| Formula | System | Method | Remark | Result |
|---|---|---|---|---|
| otherwise H-passivated Si(110) surface | reaction H2O(g) → OH* + H* (dissociative adsorption) at two bonded surface atoms (bare Si and bare Si), 1.25 nm² simulation cell | transition-state theory on RPBE//r2SCAN+rVV10 | r2SCAN+rVV10 missed its lab check on barriers | log10 k (s⁻¹) for barrier crossing from the adsorbed state, 800 °C 11.0 |
| amorphous SiO2 functionalized with Si-CH3 at 4.1 groups per nm² | etch step (*O)3Si(CH3) + HF(g) + NH3(g) → (*O)3SiF + CH4(g) + NH3(g) (HF replacing CH3, with NH3 as the proton's relay), Si site with initial Si-O bond lengths of 1.62, 1.64 and 1.67 Å and Si-C of 1.85 Å, cleavage of the 1.85 Å bond, 1.45 nm² surface cell | transition-state theory on HSE06-D3(BJ)//r2SCAN+rVV10 | r2SCAN+rVV10 missed its lab check on barriers; a lower path may exist; may include the release of crowding strain; one patch of a glass that a learned potential made; one site of one small amorphous model | log₁₀ of the surface reaction rate constant k (s⁻¹) from the adsorbed state at 25 °C -26.4; log₁₀ of the surface reaction rate constant k (s⁻¹) from the adsorbed state at 250 °C -10.3; log₁₀ of the surface reaction rate constant k (s⁻¹) from the adsorbed state at 600 °C -1.7 |